Calculated properties

RPBE gives non-defect Ga-O bond near the interface of a-InGa3Zn2O8 covered by a-HfO2 (2.2 Å into the amorphous InGa3Zn2O8 from interface 1, total charge 0, reaction: Ga-O + NH3 → Ga-NH2 + H-O) (remark: one path at one site in one model; not checked against measurements) an initial-state energy relative to the isolated neutral site and gas-phase NH3 of 1.62 eV.

HISS predicts that non-defect Zn-O bond near the interface of a-InGaZnO4 covered by a-SiO2 (0.6 Å into the amorphous SiO2 from interface 1, total charge 0, reaction: among the atoms of Zn-O + NH3, a step that breaks In-O, In-O, Zn-O, Zn-O, Zn-O, Si-N and N-H and forms In-O, Zn-N, Zn-O, Zn-N and O-H) (remark: one path at one site in one model; may include a change elsewhere in the stack; not checked against measurements) has an initial-state energy relative to the isolated neutral site and gas-phase NH3 of -0.50 eV and a final-state energy, EFS, with the bare neutral site and NH3 in the gas phase as the energy zero of 1.90 eV.

RPBE gives an ordinary bond between two Si atoms near the boundary between SiO2 and Si0.75Ge0.25(001) epitaxially strained to Si (1.6 Å into the Si0.75Ge0.25 from interface 1, total charge 0, reaction: Si-Si + NH3 → Si-NH2 + H-Si) (remark: one path at one site in one model; the start differs between HSE06 and r2SCAN; not checked against measurements) an initial-state energy relative to the isolated neutral site and gas-phase NH3 of 1.06 eV.

r2SCAN meta-GGA predicts that non-defect In-O bond near the interface of a-InGaZnO4 covered by a-Al2O3 (2.0 Å into the amorphous InGaZnO4 from interface 1, total charge 0, reaction: In-O + NH3 → In-NH2 + H-O) (remark: one path at one site in one model; the bonds that change differ from those named; an end point may not be fully relaxed; not checked against measurements) has an initial-state energy relative to the isolated neutral site and gas-phase NH3 of 0.00 eV.

r2SCAN meta-GGA gives a regular Hf-O bond near the interface of amorphous HfO2 on amorphous SiO2 (2.1 Å into the amorphous HfO2 from interface 1, total charge 0, reaction: among the atoms of Hf-O + NH3, a step that breaks Hf-O, Hf-O, Hf-O, Hf-O, Hf-O, Hf-O, Hf-O and N-H and forms Hf-O, Hf-N, Hf-O and O-H) (remark: one path at one site in one model; an end point may not be fully relaxed; not checked against measurements) an initial-state energy relative to the isolated neutral site and gas-phase NH3 of -0.36 eV and a final-state energy, EFS, with the bare neutral site and NH3 in the gas phase as the energy zero of 2.13 eV.

HISS predicts that regular Si-Si bond near the SiO2/Si(001) interface (0.2 Å into the amorphous SiO2 from interface 2, total charge 0, reaction: Si-Si + NH3 → Si-NH2 + H-Si) (remark: one path at one site in one model; the bonds that change differ from those named; not checked against measurements) has an initial-state energy relative to the isolated neutral site and gas-phase NH3 of -0.08 eV, an energy at the top of the minimum-energy path relative to the unreacted neutral site and isolated NH3 of 3.24 eV and a final-state energy, EFS, with the bare neutral site and NH3 in the gas phase as the energy zero of 2.15 eV.

r²SCAN+rVV10 gives a regular Si-O bond near the interface of HfO2/SiO2 on Si0.75Ge0.25(001) strained to Si (0.5 Å into the amorphous SiO2 from interface 1, the upper (001) face of Si0.75Ge0.25 against SiO2, total charge 0, reaction: Si-O + NH3 → Si-NH2 + H-O) (remark: one path at one site in one model; not checked against measurements) an initial-state energy relative to the isolated neutral site and gas-phase NH3 of -2.13 eV and an energy at the top of the minimum-energy path relative to the unreacted neutral site and isolated NH3 of 0.98 eV.